Simulation summary

Task: estimate the SevenNet-l3i5 (machine-learned potential) result for CuLuO2 [No. 194].
Answer: formation energy per atom -2.46 eV/atom